PBEsol (partly with r2SCAN force constants) + T-matrix and Boltzmann transport predicts that In_Zn in wurtzite ZnO (P6₃mc, #186) (1E20 defects/cc, defect charge +1, free-carrier scattering off) (remark: the same calculation in r2SCAN missed its lab check on dopants that give free carriers; the defect's scattering is probably a little low) has a ⟨τph-def⁻¹⟩ at 1.5 THz of 2.6 ns⁻¹, a ⟨τph-def⁻¹⟩ at 2 THz of 22 ns⁻¹, a ⟨τph-def⁻¹⟩ at 3 THz of 30 ns⁻¹ and a ⟨τph-def⁻¹⟩ at 4 THz of 16 ns⁻¹.